Computed values

DFT-HSE06 run on Sr3Ga3Ge2TaO14 (No. 150), +3% (0001) biaxial strain, out-of-plane dimension fixed (remark: doubtful: two programs disagree under PBEsol) finished: E(ε) − E(0) = 15.34 meV per atom
PET-OMat-S (machine-learned potential) run on YbPt (Pm-3m), -1.2% biaxial strain in the (111) plane finished: E(ε) − E(0) = 3.332 meV per atom, average in-plane stress (tensile positive) = -2.189 GPa
BEEF-vdW run on Sn2Ge2Si3 (R3m), +0.8% biaxial strain in the (0001) plane finished: E(ε) − E(0) = 1.280 meV per atom, average in-plane stress (tensile positive) = 1.048 GPa
SG4 run on Li3SeH (Pm-3m), -0.5% biaxial strain in the (111) plane finished: E(ε) − E(0) = 0.327 meV per atom, average in-plane stress (tensile positive) = -0.555 GPa
MACE-MPA-0 (machine-learned potential) run on AlNi (No. 12), (001) in-plane biaxial strain of -1.5% finished: E(ε) − E(0) = 5.067 meV per atom, average in-plane stress (tensile positive) = -4.181 GPa
PET-MAD-S 1.6 (machine-learned potential) run on VMo2NbO8 (No. 10), (100) in-plane biaxial strain of -0.5% finished: E(ε) − E(0) = 0.449 meV per atom, average in-plane stress (tensile positive) = -1.299 GPa
MACE-MPA-0 (machine-learned potential) run on In2Al2PAs3 (No. 35), (001) in-plane biaxial strain of +1.5% finished: E(ε) − E(0) = 2.431 meV per atom, average in-plane stress (tensile positive) = 1.020 GPa
MACE-MPA-0 (machine-learned potential) run on ScAgCu2F8 (No. 82), (001) in-plane biaxial strain of +1.2% finished: E(ε) − E(0) = 1.412 meV per atom, average in-plane stress (tensile positive) = 1.466 GPa
rev-vdW-DF2 run on Zr2TiS4Se2 (No. 156), +3% axial strain along [11-20] at fixed cross-section finished: E(ε) − E(0) = 6.878 meV per atom, longitudinal stress in uniaxial tension (+) or compression (−) = 3.425 GPa
DFT-r2SCAN run on barium dititanate (BaTi2O5) (No. 12), [100]–[010] shear strain: +2.25% finished: E(ε) − E(0) = 0.483 meV per atom, shear component of the stress tensor = 1.879 GPa
DFT-r2SCAN run on ordered AlP0.5As0.5 (No. 160), (10-10) in-plane biaxial strain of -0.8% finished: E(ε) − E(0) = 1.560 meV per atom, average in-plane stress (tensile positive) = -1.418 GPa
r2SCAN+rVV10 run on TaSn2PtS8 (No. 10), (001) in-plane biaxial strain of +0.5% finished: E(ε) − E(0) = 0.560 meV per atom, average in-plane stress (tensile positive) = 0.817 GPa